DFT results

Formula; Symmetry; Functional; E_f [eV atom⁻¹]; measured
orthorhombic SrZrO₃; Imma, #74; MACE-MPA-0+D3(BJ) (machine-learned potential); -3.49; SrZrO3 (Pnma): formation enthalpy = -1767.3 kJ/mol (298 K)